DFT results

B2GP-PLYP-D3(BJ)//ωB97X-D3(BJ) predicts that dissociative ionization of gaseous PtH$_2$ into PtH + H⁺ + 2 e⁻ by electron impact (remark: not checked against measurements; includes a large, rough spin-orbit shift) has a thermochemical threshold E$_{th}$(0 K) of 16.57 eV.
HSE06 gives $\mathrm{I_{Te}}$ in alpha-arsenic telluride (Wyckoff letter i, multiplicity 4, first shell of 3 As, mean neighbour distance 2.82 Å, atoms exchanged with the pure elements) (remark: a lower state may be missing; not checked against measurements) a midgap formation energy of 0.22 eV, a thermodynamically stable charge state at E$_F$ = E$_{VBM}$ + E$_g$/2 of 1 e, a formation energy E$_f$ of the defect with charge +1 for a Fermi level at the top of the valence band of -0.16 eV and a formation energy E$_f$ of the defect with charge -1 for a Fermi level at the top of the valence band of 0.71 eV.
transition-state theory with Eckart tunneling on PW6B95-D3(BJ)//ωB97X-D3(BJ) predicts that the gas-phase ligand exchange Pt(MeCp)(CH3)3 + Zn(C2H5)2 → Pt(C2H5)(MeCp)(CH3)2 + Zn(C2H5)(CH3) (remark: not checked against measurements; a far lower saddle may exist; another path may be far faster) has a log10(k$_∞$/cm³ molecule⁻¹ s⁻¹) at 100 °C of -40.0, a log10(k$_∞$/cm³ molecule⁻¹ s⁻¹) at 200 °C of -35.2, a log10(k$_∞$/cm³ molecule⁻¹ s⁻¹) at 300 °C of -32.0 and a log10(k$_∞$/cm³ molecule⁻¹ s⁻¹) at 400 °C of -29.7.
PBEsol predicts that Al solute at the (20$\bar{2}$1)[1$\bar{2}$10] STGB in hcp Ru (with 1.39 solute atoms per square nanometre) (remark: the same calculation in r2SCAN missed its lab check) has a minimum segregation energy over all sites, relative to the most stable bulk Ru site (negative if bound) of -0.63 eV.
HSE06 on r²SCAN geometries gives a Ga atom (bonded to 4 O; 3.85 Å from the defect) at an O vacancy (charge 0; the missing O was bonded to 3 Ga; nearest metals Ga at 1.5 Å, Ga at 1.6 Å, Ga at 2.3 Å, In at 3.1 Å and Ga at 3.4 Å) in non-crystalline In-Ga oxide of metal composition In:Ga = 1:5 (remark: such values missed their lab check; a learned potential made the glass) a NQCC C_Q for Ga-71 of 20.0 MHz.
RPBE//rev-vdW-DF2 predicts that CH2NC adsorbed on W(110) (remark: the same calculation in rev-vdW-DF2 missed its lab check) has a formation energy E$_f$ with respect to gaseous CH$_4$, NH$_3$ and H$_2$ of 2.85 eV.
r²SCAN on HSE06 geometries gives Re on Si's site in diamond cubic Si (Fd-3m) (charge +1, spin 1, about Td symmetry) a total spin-up minus spin-down population of the Re atoms of 1.53 electrons and a total spin-up minus spin-down population of the Si atoms of 0.47 electrons.
ωB97M-V/SMD//B3LYP-D4 with no outer waters predicts that the aqueous [WO(C$_6$H$_4$O$_2$)(C$_6$H$_5$O$_2$)(OH)] complex (distorted octahedral, singlet, ligand bound by 3 phenolic O and 1 phenolic OH, protonated at coordinated phenolic O; ligand, in any protonation state: catecholate) has a q$_{IAO}$(W) of 2.11 e, an intrinsic atomic orbital (IAO) charge of the C$_6$H$_5$O$_2$ ligand of -0.26 e, an intrinsic atomic orbital (IAO) charge of the C$_6$H$_4$O$_2$ ligand of -0.92 e, an IAO partial charge of the OH ligand of -0.33 e, an IAO charge q(O) of the oxo group of -0.61 e and a most positive IAO partial charge among the hydrogen atoms of 0.447 e.
r2SCAN gives an O atom (bonded to 1 In and 2 Ga; 2.65 Å from the defect) at an O vacancy holding one H (charge +1; as H on metal; the missing O was bonded to 1 In, 1 Ga and 1 Zn; nearest metals Ga at 2.0 Å, In at 2.1 Å, Zn at 2.7 Å, In at 3.1 Å and Ga at 3.4 Å) in amorphous InGaZnO4 (cooled at 270 K/ps) (remark: such values missed their lab check; a learned potential made the glass) a ¹⁷O quadrupole coupling C_Q (eQV_zz/h) of 5.72 MHz and a η (EFG) of 0.84.
PBE0-D3(BJ) on r²SCAN+rVV10 geometries gives the reaction Si-N + NH3 → Si-NH2 + H-N of one molecule with one Si-N bond in amorphous SiBCN with 8% H (modelled as Si28B24N54C8H10) (at one 1.71 Å bond picked for a low transition state, with the attacked Si bonded to 2 N and 1 C, and the leaving N to 3 Si at angles of 112° and 114° to the bond) (remark: the same calculation in r2SCAN+rVV10 missed its lab check on reaction energies; the glass is a bond-switching model; this glass's gap and easiest reactions may be those of defects; the attacked bond doesn't fully break) a reaction energy relative to the gas-phase molecule and the pristine glass (negative = exothermic) of -1.02 eV.
HSE06 ΔSCF gives a Si atom (bonded to 1 H at 1.49 Å, 1 O at 1.64 Å and 2 Si at 2.32 to 2.47 Å; bonded to the added H; 1.5 Å into the Si from the interface) at interstitial H (charge 0; spin moment 1 μB; 1.9 Å into the Si from the interface) in a stack of SiO$_2$/Si(001) (model 2) (remark: atoms' shifts narrowly missed their lab check; one small model of the interface; the mean of any spin-split line; the frozen core made Si's shifts 12% too large in test molecules) a ΔE$_B$(Si 2p) relative to the same atom in the defect-free system of -0.20 eV.
CCSD(T)//ωB97X-D3(BJ) predicts that the gas-phase dissociation SeH(OtBu) → Se(OtBu) + H (remark: not checked against measurements) has a BDE(0 K) of 2.94 eV.
PBEsol predicts that Pca2₁ Hf$_{0.5}$Zr$_{0.5}$O$_2$ with 3.12% Mg on cation sites, compensated by vacancies on 1.56% of O sites ((001) layer strained biaxially by -2%, random alloy modelled by a single Zr$_{16}$Hf$_{15}$MgO$_{63}$ SQS, no domain walls, long axis as 1 and polarization direction as 3, fluorite taken as the nonpolar reference) (remark: not checked against measurements) has an elastic stiffness constant C$_{44}$ of 82 GPa, an elastic stiffness constant C$_{55}$ of 90 GPa and an elastic stiffness constant C$_{66}$ of 131 GPa.
r²SCAN+rVV10 in VASP predicts that octafluorocyclobutane adsorbed on hydroxylated α-Al2O3(0001), with 15.3 bridging OH per nm² (coverage 0.73 per nm², intact) (remark: not checked against measurements) has an E$_{slab}$+ads − E$_{slab}$ − E$_{ads}$,free of -0.46 eV.
rev-vdW-DF2 predicts that the conversion of acac* and O* into CH$_3$C(O)CHC(CH$_2$)O* and OH* over Mo(321) (acac: acetylacetonate) has a C-H bond length in the transition state (breaking bond) of 1.46 Å, a transition-state H–O distance for the bond being formed of 1.19 Å, a TS imaginary mode frequency with a frozen slab (absolute value) of 1176 cm-1, a net atomic Bader charges summed over the adsorbate in the transition state of -1.88 e and a ΔE$_{ZPE}$‡ for the forward reaction of -0.06 eV.
r²SCAN+rVV10 gives a T-phase (P42/nmc) HfO$_2$ (112) film with 8 layers of metal ions and vacuum on both sides (3 adsorbed HF per face per 36 Å² surface unit cell, indices based on a 3.6 × 3.6 × 5.2 Å unit cell) (remark: not checked against measurements; it may have no barrier to the lower form; only metastable) an average bond length d$_{avg}$ between surface OH and its 2 coordinating cations of 2.14 Å, an avg. OH Bader charge (at the surface, bound to 2 cations) of -0.67 e, an average bond length of surface H$_2$O bonded to 1 metal atom of 2.24 Å and an average Bader charge of surface H$_2$O bonded to 1 cation of 0.06 e.
CCSD(T)//ωB97X-D3(BJ) gives gaseous TeCl4 (name: tellurium tetrachloride) an electron affinity (adiabatic) of 3.21 eV.
HSE06 on r²SCAN geometries predicts that an O atom (bonded to 4 In; to 3 In without the defect; 3.65 Å from the defect) at interstitial H (charge -1; as a hydroxyl; nearest metals Ga at 2.5 Å, In at 2.6 Å, In at 2.9 Å, Ga at 3.0 Å and In at 3.1 Å) in amorphous In-Ga oxide (In:Ga = 3:1) (remark: such values missed their lab check; a learned potential made the glass; metals trap two of the electrons, and in HSE06 such forms are almost never as stable as charge +1) has a ¹⁷O quadrupole coupling C_Q (eQV_zz/h) of 4.48 MHz.
r²SCAN + transition-state theory with r²SCAN vibrations predicts that monoclinic AlAu (P2$_1$/m) (stoichiometric composition, β = 92°) (remark: this method missed its lab check on diffusion in compounds; a lower path may exist) has a Arrhenius activation energy at 300 °C of the net-transport (not tracer) diffusivity of Au (across (001)) of 2.12 eV, a log10 of the net-transport (not tracer) diffusivity of Au in cm²/s at 100 °C (across (001)) of -29.1, a log10 of the net-transport (not tracer) diffusivity of Au in cm²/s at 300 °C (across (001)) of -19.1, a log10 of the net-transport (not tracer) diffusivity of Au in cm²/s at 400 °C (across (001)) of -16.4, a pre-exponential factor D$_0$ for net-transport (not tracer) diffusion of Au across (001) of 0.3 cm²/s and an activation volume of the net-transport (not tracer) diffusivity of Au (across (001)) of 1.01 atomic volumes.
r²SCAN with HSE06 band edges gives Ta on Sc's site in ScAl7N8 (Cm) (an ordered alloy) a zero-phonon line energy E$_{ZPL}$ for capture of a hole by the defect with charge +1 of 3.73 eV, a relaxation energy for hole capture in charge state +1 of 0.76 eV, an average phonon energy ⟨ħω⟩ for hole trapping at a defect of charge +1 of 82 meV, a Huang–Rhys factor S (lower bound, hole capture, q = +1) of 9.3, a classical energy barrier for hole capture by multiphonon emission at charge +1 of 2.89 eV and a spectral width of the emission at T = 300 K (h⁺ capture, initial q = +1) of 0.61 eV.
r²SCAN+rVV10 predicts that the reaction BuSH → SBu* + H* (by S-H scission; BuSH = butanethiol) on bare Pnma-NiSi(010) (b < a, c) (simulation cell cross-section 1.13 nm²) (remark: not checked against measurements; the slab has a lower form) has a ΔE$_{rxn}$ (separated reactants → adsorbed products) of -2.49 eV.
r²SCAN on r²SCAN+rVV10 geometries gives a surface Ge atom (bonded to 4 Ge; 2.9 Å below the surface's top heavy atom; one of 9 alike) of fully Cl-covered Ge(111) (one terminal Cl per top Ge) a ground-state Bader charge of Ge of -0.01 e and an atoms-in-molecules (AIM) charge on Ge with the core vacancy present and its charge counted of -0.36 e.
TASK on r²SCAN geometries predicts that InP (F-43m) with Ge on 1.56% of the P sites (3.1×10²⁰ cm⁻³) (periodic array of neutral dopants, at the undoped r2SCAN+rVV10 lattice, no spin-orbit coupling) (remark: not checked against measurements; its carriers are neither clearly free nor bound; the valence band edge is ill-defined) has a shift caused by doping in the lowest of the levels split from the top of the valence band of -0.248 eV, a lowest-sublevel spectral weight of the split valence band edge E$_v$ of 25 %, a doping shift ΔE$_v$ of the second-lowest-energy component of the split VB edge of 0.148 eV and a spectral weight (SW) of the second lowest of the levels split from the top of the valence band of 74 %.
BEEF-vdW on rescaled rev-vdW-DF2 geometries predicts that H outdiffusion at Ir(211) (stepped surface) (H coverage 9.6 atoms/nm² (7 per cell), most weakly bound atom moving from its most stable subsurface site (depth ≤ 2.15 Å) to its most stable surface site, the rest staying adsorbed) (remark: not checked against measurements) has a ZPE-uncorrected overall barrier of 0.02 eV.
HSE06 predicts that Br on O's site in alpha-quartz SiO2 (P3221) (net spin 0 μB at charge +1 and 1 μB at charge 0) (remark: one vibration describes it poorly; from an extrapolated curve; such barriers missed their lab check, and real ones can be far lower) has an E$_b$,n (classical, CC diagram, q = +1 before capture) of 0.35 eV, a nonradiative electron capture barrier in the Marcus approximation, charge state +1 before capture of 0.13 eV and a Marcus barrier for hole capture in charge state 0 of 0.24 eV.
HSE06 gives near-interface regular Ga–O bond, a-HfO$_2$ on a-InGaZnO$_4$ (1.4 Å into the amorphous InGaZnO4 from interface 2, total charge 0, reaction: among the atoms of Ga-O + H2, a step that breaks Ga-O and H-H and forms Ga-O, In-H, Zn-O and O-H) (remark: one path at one site in one model; a more direct path may be much lower; not checked against measurements) a transition-state energy, E$_{TS}$, with the bare neutral site and H$_2$ in the gas phase as the energy zero of 2.39 eV.
r²SCAN+rVV10 predicts that a free-standing (001) slab of polar orthorhombic (Pca21) ZrO$_2$ with 6 cation layers (polar axis along c, under -1.5% biaxial strain, 1 OH⁻ adsorbed on the positive surface and 1 H⁺ on the negative surface per 26 Å² cell) (remark: not checked against measurements) has a surface energy γ (mean of both faces, relative to the equally strained crystal and free H2O at 0 K) of 1.43 J/m2, an energy relative to the bulk monoclinic (P21/c) phase without strain and free H2O at 0 K of 441.5 meV per cation and a ΔE$_{bulk}$ of the parent crystal at the same strain vs. the strain-free m-phase (P21/c) of 57.5 meV per cation.
HSE06 gives polar orthorhombic (Pca21) ZrO2 with Sb on 6.25% of the cation sites and compensating vacancies on 1.56% of the O sites (stress-free, one quasi-random Zr30Sb2O63 cell) (remark: not checked against measurements) a lattice constant a of 5.296 Å, a b lattice parameter of 5.068 Å and a c of 5.102 Å.
HSE06 gives an O atom (bonded to 3 Al at 1.82 to 1.96 Å; 4.5 Å from the defect's centre; 5.3 Å into the amorphous Al2O3 from the interface) at an O vacancy (charge 0; 5.1 Å into the amorphous Al2O3 from the interface) in a stack of a-Al$_2$O$_3$/a-InGaZn$_4$O$_7$ stack (remark: one small model of the interface) an IAO partial charge on O in the ground state of -0.88 e.
ωB97M-V//ωB97X-D3(BJ) gives the gas-phase dissociative ionization e⁻ + PtMe3(OH) → PtMe3 + OH⁺ + 2 e⁻ (remark: not checked against measurements) a thermochemical threshold E$_{th}$(0 K) of 16.04 eV.
harmonic transition-state theory on RPBE//rev-vdW-DF2 gives the reaction CH3O* → CH3* + O* on Al-terminated γ-TiAl(110) (remark: may include the slab's own magnetism; the program warned about an electronic state; a lower minimum than the products' lies just after the saddle) a log10 of the reverse rate constant in s⁻¹ at 300 °C, per site at unit coverages of -7.9.
ωB97M-V//r²SCAN+rVV10 gives the reaction H2O(g) → OH* + H* (dissociative adsorption; OH goes to the Ga atom and H to the N atom) at two bonded surface atoms (bare Ga and bare N) on GaN(11$\bar{2}$0) surface without adsorbates (periodic surface cell, 1.14 nm²) (remark: not checked against measurements) a ΔE$_{ads}$ before reaction (negative if bound) of -1.51 eV and a reaction energy with the separated reactants as the zero of energy, to the product of -1.69 eV.